First-principles data

PBEsol predicts that tetragonal ordered GaAs₀.₂₅Sb₀.₇₅ [#121] (remark: doubtful: the gap is so narrow that the bands may be crossed or inverted) has a theoretical minimum vertical band gap of 0.056 eV. Measurements on GaAs0.25Sb0.75 (alloy, F-43m) find a band gap of 0.68 eV (polycrystal, 300 K, optical).
GLLB-SC gives rhombohedral CdCN₂ [#166] a theoretical minimum vertical band gap of 4.005 eV.